Calculated properties

| Crystal | System | Functional | Remark | Result |
|---|---|---|---|---|
| OH-terminated amorphous HfO₂ (6.7 OH nm⁻²) | reaction C4H11O3Si* + H* → Si(nBu)(OH)3 at a full inhibitor layer of butyltrihydroxysilane (bound by Si(nBu)(OH)3 + OH* → SiC4H11O3* + H2O; 4.2 per nm²), 1.19 nm² cell | transition-state theory on r2SCAN+rVV10 | this method missed its lab check on layers' densities and losses; one patch of a glass that a learned potential made; the reference surface relaxed to a lower form | Arrhenius activation energy in the forward direction at 250 °C 0.72 eV; decadic logarithm of the prefactor k0 (in s⁻¹) for the forward step at 250 °C 13.2; log10 k_fwd (k_fwd in s⁻¹) at 250 °C 6.3; log10 of the back-reaction rate constant in s⁻¹ at 250 °C 8.7; kB T² d ln k_des/dT for the gaseous product at 250 °C 2.18 eV; log10 of the product desorption prefactor in s⁻¹ (250 °C) 21.4 |
| Cl/NH-terminated β-Si₃N₄(0001) (6.0 Cl nm⁻², 6.0 NH nm⁻²) | reaction MoF6 → MoF5(Cl)* + F* (in which the surface's Si-Cl bond parts, with what it took from the surface in brackets), 1.50 nm² cell | r2SCAN+rVV10 | a product has no bond to the surface, and might desorb | interatomic distance across the newly formed F–Si bond in the relaxed product 1.59 Å |